Calculated properties

Crystal	Symmetry	Case	Method	Doped-site bond distance d$_{avg}$, averaged over the 16 nearest neighbours [Å]	Atomic volume change ΔΩ/Ω$_0$ [%]
SrMg6Ag2	P4/mmm	Y substituting for Sr, 1 in 4	r²SCAN	3.561	-1.798